First-principles data

ferroelectric orthorhombic hafnium(IV) oxide, Mg$_{Hf}$–Ti$_{Hf}$ complex, charge -1, spin 1/2, about C1 symmetry, nucleus: O with 2 Hf at 2.00 to 2.08 Å and 1 Mg at 2.14 Å, 2.66 Å from the atom with the most spin
functional: HSE06
remark: this charge is never the stable one; the electron may be partly the host's own
spin-up minus spin-down p occupation in the atom's PAW sphere: 0.035 electrons

monoclinic ZrO2 in P21/c, La on Zr's site next to Si on Zr's site, charge 0, spin 1/2, about C1 symmetry, nucleus: O with 1 Si at 1.69 Å, 1 Zr at 2.20 Å and 1 La at 2.55 Å, 2.13 Å from the atom with the most spin
functional: HSE06
remark: a lower, rearranged state exists
spin-up minus spin-down p occupation in the atom's PAW sphere: 0.216 electrons

magnesium monoxide (MgO) in Fm$\bar{3}$m, Ti$_{Mg}$–H$_{i}$ complex, charge 0, spin 1/2, about Cs symmetry, nucleus: O with 6 Mg at 2.03 to 2.19 Å and 1 H at 2.04 Å, 3.65 Å from the atom with the most spin
functional: HSE06
spin-up minus spin-down p occupation in the atom's PAW sphere: -0.005 electrons

α-aluminum(III) oxide in R$\bar{3}$c, F$_{O}$–La$_{Al}$ complex, charge 0, spin 1/2, about C1 symmetry, nucleus: O with 4 Al at 1.87 to 2.01 Å, 2.01 Å from the atom with the most spin
functional: HSE06
remark: this charge is never the stable one
spin-up minus spin-down p occupation in the atom's PAW sphere: 0.018 electrons

HfZrO4 in Pc, C on O's site next to Ga on Hf's site, polar orthorhombic phase, Hf and Zr in alternate (001) planes, charge 0, spin 1/2, on the O site with 2 Hf and 1 Zr at a mean 2.11 Å, about C1 symmetry, nucleus: O with 1 C at 1.44 Å, 1 Hf at 2.11 Å and 2 Zr at 2.24 to 2.83 Å, 1.44 Å from the atom with the most spin
functional: HSE06
remark: this charge is never the stable one
spin-up minus spin-down p occupation in the atom's PAW sphere: 0.044 electrons

w-aluminium nitride, Ge$_{Al}$–V$_{Al}$ complex, charge 0, spin 1, about C1 symmetry, nucleus: N with 3 Al at 1.87 to 1.88 Å, with the most spin
functional: HSE06
spin-up minus spin-down p occupation in the atom's PAW sphere: 0.508 electrons

wurtzite gallium mononitride, Al$_{Ga}$–Cd$_{Ga}$ complex, charge 0, spin 1/2, about Cs symmetry, nucleus: N with 3 Ga at 1.90 to 1.92 Å and 1 Cd at 2.14 Å, 3.55 Å from the atom with the most spin, mean of 2 alike
functional: HSE06
spin-up minus spin-down p occupation in the atom's PAW sphere: 0.038 electrons

beta-trisilicon tetranitride, Hf$_{Si}$–Si$_{N}$ complex, charge 0, spin 1/2, on the N site with 3 Si at a mean 1.74 Å, about C1 symmetry, nucleus: N with 3 Si at 1.71 to 1.72 Å, 3.87 Å from the atom with the most spin
functional: HSE06
spin-up minus spin-down p occupation in the atom's PAW sphere: 0.014 electrons

ZB gallium monoarsenide, N$_{As}$–S$_{As}$ complex, charge 0, spin 1/2, about Cs symmetry, nucleus: N with 4 Ga at 2.04 to 2.08 Å, part of the defect, 2.08 Å from the atom with the most spin
functional: HSE06
remark: this charge is never the stable one; probably depends on the cell's size
spin-up minus spin-down p occupation in the atom's PAW sphere: 0.032 electrons

rutile germanium(IV) oxide, N$_{O}$–Si$_{Ge}$ complex, charge 0, spin 1/2, about C2v symmetry, nucleus: O with 3 Ge at 1.87 to 1.92 Å, 2.72 Å from the atom with the most spin, mean of 4 alike
functional: HSE06
spin-up minus spin-down p occupation in the atom's PAW sphere: 0.012 electrons

beta-gallium sesquioxide, Mg$_{Ga}$–Ga$_{i}$ complex, charge +1, spin 1/2, on the Ga site with 6 O at a mean 2.00 Å, about C1 symmetry, nucleus: O with 3 Ga at 1.82 to 1.84 Å, 1.82 Å from the atom with the most spin
functional: HSE06
remark: this charge is never the stable one
spin-up minus spin-down p occupation in the atom's PAW sphere: 0.037 electrons

ZrSiO4 in I41/amd, La on Zr's site next to La on Zr's site, charge +2, spin 2, about C2 symmetry, nucleus: O with 1 Si at 1.65 Å and 2 Zr at 2.20 to 2.30 Å, 2.3 Å from the atom with the most spin, mean of 2 alike
functional: HSE06
remark: the defect's images may have set the spin's place
spin-up minus spin-down p occupation in the atom's PAW sphere: 0.246 electrons

rutile tin(IV) oxide, N$_{O}$–Zn$_{Sn}$ complex, charge 0, spin 1/2, about C1 symmetry, nucleus: O with 3 Sn at 2.05 to 2.08 Å, 2.8 Å from the atom with the most spin
functional: HSE06
spin-up minus spin-down p occupation in the atom's PAW sphere: 0.021 electrons

boron nitride (BN) in F$\bar{4}$3m, N$_{B}$, charge -1, spin 1/2, about Cs symmetry, nucleus: N with 3 B at 1.48 to 1.51 Å, with the most spin
functional: HSE06
spin-up minus spin-down p occupation in the atom's PAW sphere: 0.299 electrons

zincite (zinc monoxide), N$_{O}$–Na$_{Zn}$ complex, charge +2, spin 1, about C1 symmetry, nucleus: O with 4 Zn at 1.92 to 1.98 Å, 2.96 Å from the atom with the most spin
functional: HSE06
spin-up minus spin-down p occupation in the atom's PAW sphere: 0.014 electrons

alpha-quartz silicon(IV) oxide in P3$_2$21, Al$_{Si}$–Li$_{i}$ complex, charge -1, spin 1/2, about C1 symmetry, nucleus: O with 2 Si at 1.60 to 1.67 Å, 1.67 Å from the atom with the most spin
functional: HSE06
remark: this charge is never the stable one
spin-up minus spin-down p occupation in the atom's PAW sphere: 0.064 electrons